Q: What does WC give for Ag substituting for Cd (site 2 of 2) in Cd2InAl3O8 in Cm (1 in 4)?
A: The calculated gap between the highest occupied and lowest unoccupied levels is 0.227 eV.

Task: estimate the PBEsol+D3(BJ) result for ordered In$_{0.5}$Ga$_{0.5}$As in R3.
Answer: calculated gap between the highest occupied and lowest unoccupied levels 0.000 eV

Task: estimate the PBE0 result for the Mn$_{Mg}$ defect in CaMgGa$_2$ in Fm$\bar{3}$m (1 in 8) (remark: doubtful: the moment doesn't fit the electron count, so bands are partly filled on this k-mesh).
Answer: calculated gap between the highest occupied and lowest unoccupied levels 0.000 eV, M$_{tot}$ per cell 3.751 μ_B and highest spin moment of any atom 4.313 μ_B

Q: What does r2SCAN0 give for the Ag$_{Hg}$ defect (site 2 of 2) in MgHgZnS$_3$ in P3m1 (1 in 6)?
A: The calculated gap between the highest occupied and lowest unoccupied levels is 0.000 eV.

Task: estimate the PBE0-1/3 result for the Ge$_{C}$ defect in 3R graphite (carbon) (1 in 64).
Answer: calculated gap between the highest occupied and lowest unoccupied levels 0.018 eV

Q: What does DD-r2SCANH give for the Va$_{Ba}^{0}$ defect in BaSrNCl in R3m (28-atom cell)?
A: The calculated gap between the highest occupied and lowest unoccupied levels is 1.522 eV, the M$_{tot}$ per cell is 2 μ_B and the highest spin moment of any atom is 0.662 μ_B.

Q: What does HSE give for the H$_{i}^{0}$ defect in In$_3$GaN$_2$As$_2$ in Cm (48-atom cell)?
A: The calculated gap between the highest occupied and lowest unoccupied levels is 0.000 eV.

Task: estimate the r²SCAN result for the Va$_{P}^{0}$ defect in Cs$_2$MgCdP$_2$ in P$\bar{4}$m2 (24-atom cell).
Answer: calculated gap between the highest occupied and lowest unoccupied levels 0.000 eV